Computed values

Q: What does r²SCAN give for Y6Zn3SiGe2 (C2/m)?
A: The bulk modulus is 72 GPa.

Task: estimate the PET-OMAD-S (machine-learned potential) result for Ga5PNAs2Sb (Cm).
Answer: bulk modulus 74 GPa